Computed values

Formula, Case, Theory, Remark, Result
dissociation step *HCOOH → *HCO + *OH on O/Mo(110) with 10.7 O atoms per nm² already on the surface, 1.12 nm² cell, harmonic transition-state theory on optB88-vdW//rev-vdW-DF2, "the same calculation in rev-vdW-DF2 missed its lab check on clean surfaces' barriers; the layer rearranges into a lower form than its reference; the layer has a lower arrangement that the search missed; the barrier may be far too high, as the path may not begin at the reactant's lowest pose; counts from the reactant's rearranged layer; the top may be too high, as its layer is in a higher form than the reactant's", log10 of the forward rate coefficient in s⁻¹ at 200 °C 7.3; log10 of the forward rate coefficient in s⁻¹ at 300 °C 8.2; log10 of the forward rate coefficient in s⁻¹ at 400 °C 8.9
"Al(C2H5)Cl* splitting into AlCl* and C2H5* on the (110) facet of D0₂₃-ZrAl3, Al-terminated", -, harmonic transition-state theory on RPBE//rev-vdW-DF2, -, "log10 of the forward rate coefficient in s⁻¹ at 200 °C 7.8; log10 of the forward rate coefficient in s⁻¹ at 300 °C 8.6; log10 of the forward rate coefficient in s⁻¹ at 400 °C 9.1; common logarithm of the rate constant of the back reaction in s⁻¹ per site, at 300 °C and unit coverages 10.8"
elementary step SiHI3* → SiI3* + H* at the Co/Si-terminated (110) surface of CoSi2, -, harmonic transition-state theory on r²SCAN+rVV10//rev-vdW-DF2, the same calculation in rev-vdW-DF2 missed its lab check on barriers; it probably has a faster way to split; the saddle is mainly another motion than the bond's breaking, "log10 of the forward rate coefficient in s⁻¹ at 200 °C 9.2; log10 of the forward rate coefficient in s⁻¹ at 300 °C 9.8; log10 of the forward rate coefficient in s⁻¹ at 400 °C 10.2; common logarithm of the rate constant of the back reaction in s⁻¹ per site, at 300 °C and unit coverages -1.3; log10 of the reaction probability per incident gas molecule at 300 °C 0.0"
the reaction Ru(EtCp)(dmpd)* → Ru(CH3C(CH2)CHC(CH2)CH2)(EtCp)* + H* on Ru(10-15) precovered with 11.8 H per nm², "1.69 nm² cell, dmpd: 2,4-dimethylpentadienyl", harmonic transition-state theory on optB88-vdW//rev-vdW-DF2, "the same calculation in rev-vdW-DF2 missed its lab check on clean surfaces' barriers; may be too fast, as any rise to the separated fragments isn't counted", "log10 of the forward rate coefficient in s⁻¹ at 200 °C 4.9; log10 of the forward rate coefficient in s⁻¹ at 300 °C 6.3; log10 of the forward rate coefficient in s⁻¹ at 400 °C 7.3; log10 of the reactive sticking probability at 300 °C, assuming no blocking by the layer 0.0"
the reaction Si3H8* → SiH3SiH2SiH2* + H* on Si-terminated Mo3Si(110) precovered with 17.0 O per nm², 1.35 nm² cell, harmonic transition-state theory on optB88-vdW//rev-vdW-DF2, "the same calculation in rev-vdW-DF2 missed its lab check on clean surfaces' barriers; the surface itself rearranges; the layer rearranges into a lower form than its reference; an adsorbed state may be short-lived; it may split as it lands; the layer has a lower arrangement that the search missed; counts from the reactant's rearranged layer; the top may be too high, as its layer is in a higher form than the reactant's; the search may have missed a lower arrangement of the layer; may include a further rebuilding of the surface; a lower path, on which other bonds change too, may exist", log10 of the forward rate coefficient in s⁻¹ at 200 °C 0.1; log10 of the forward rate coefficient in s⁻¹ at 300 °C 2.3; log10 of the forward rate coefficient in s⁻¹ at 400 °C 3.8
the reaction Mo((CH3)3CN)2(N(CH3)2)2* → Mo(CH3C(CH2)(CH3)N)((CH3)3CN)(N(CH3)2)2* + H* on Si-terminated tetragonal MoSi2(112) precovered with 3.6 I per nm², 1.65 nm² cell, harmonic transition-state theory on rev-vdW-DF2, "this method missed its lab check on clean surfaces' barriers; the barrier may be too high, as the path starts above the reactants' lowest state; may be too fast, as any rise to the separated fragments isn't counted", log10 of the forward rate coefficient in s⁻¹ at 200 °C -6.2; log10 of the forward rate coefficient in s⁻¹ at 300 °C -2.8; log10 of the forward rate coefficient in s⁻¹ at 400 °C -0.4
reaction AlH2(EtCp)* → AlH(EtCp)* + H* on Al-terminated NiAl(100), -, harmonic transition-state theory on rev-vdW-DF2, "this method missed its lab check on barriers; an adsorbate's ring lies on the surface, and has nearly left its metal", "log10 of the forward rate coefficient in s⁻¹ at 200 °C 7.0; log10 of the forward rate coefficient in s⁻¹ at 300 °C 8.2; log10 of the forward rate coefficient in s⁻¹ at 400 °C 9.0; common logarithm of the rate constant of the back reaction in s⁻¹ per site, at 300 °C and unit coverages 6.7"
the reaction Si3H8* → SiH3SiH2SiH2* + H* on Si-terminated MnP-type RhSi(011) (axes b < a < c) precovered with 8.8 Cl per nm², 1.58 nm² cell, harmonic transition-state theory on RPBE//rev-vdW-DF2, "the barrier may be too low, as DFT didn't follow the whole path; the reactant is unbound in this method, so this means little", log10 of the forward rate coefficient in s⁻¹ at 200 °C 12.7; log10 of the forward rate coefficient in s⁻¹ at 300 °C 12.8; log10 of the forward rate coefficient in s⁻¹ at 400 °C 12.8
the reaction SiCl3F* → SiCl2F* + Cl* on Si/Ti-terminated C54-TiSi2(131) (axes a < b < c), -, harmonic transition-state theory on RPBE//rev-vdW-DF2, "the reactant is unbound in this method, so this means little", log10 of the forward rate coefficient in s⁻¹ at 200 °C 9.8; log10 of the forward rate coefficient in s⁻¹ at 300 °C 10.3; log10 of the forward rate coefficient in s⁻¹ at 400 °C 10.7
reaction HfCp2Cl2* → HfCpCl2* + (Cp)* on Hf/N-terminated HfN(100), -, harmonic transition-state theory on optB88-vdW//rev-vdW-DF2, the same calculation in rev-vdW-DF2 missed its lab check on barriers; DFT didn't follow the whole path, "log10 of the forward rate coefficient in s⁻¹ at 200 °C 11.6; log10 of the forward rate coefficient in s⁻¹ at 300 °C 11.7; log10 of the forward rate coefficient in s⁻¹ at 400 °C 11.7; common logarithm of the rate constant of the back reaction in s⁻¹ per site, at 300 °C and unit coverages -2.8; log10 of the reaction probability per incident gas molecule at 300 °C 0.0"
"C2H6* → C2H5* + H* on η2-CuAl(001) (Al/Cu-terminated, axis convention b < c < a)", -, harmonic transition-state theory on rev-vdW-DF2, this method missed its lab check on barriers, "log10 of the forward rate coefficient in s⁻¹ at 200 °C -1.2; log10 of the forward rate coefficient in s⁻¹ at 300 °C 1.0; log10 of the forward rate coefficient in s⁻¹ at 400 °C 2.5; common logarithm of the rate constant of the back reaction in s⁻¹ per site, at 300 °C and unit coverages 1.0; log10 of the reaction probability per incident gas molecule at 300 °C -11.0"
SiH3N(CH3)2(ads) → N(CH3)2(ads) + SiH3(ads) on Si-terminated WSi2(112) (tetragonal phase) precovered with 12.9×10¹⁴ O atoms/cm², 1.24 nm² cell, harmonic transition-state theory on r²SCAN+rVV10//rev-vdW-DF2, "the same calculation in rev-vdW-DF2 missed its lab check on clean surfaces' barriers; the surface itself rearranges; may include a further rebuilding of the surface; may be too fast, as any rise to the separated fragments isn't counted", "log10 of the forward rate coefficient in s⁻¹ at 200 °C -7.7; log10 of the forward rate coefficient in s⁻¹ at 300 °C -4.1; log10 of the forward rate coefficient in s⁻¹ at 400 °C -1.5; log10 of the reactive sticking probability at 300 °C, assuming no blocking by the layer -9.6"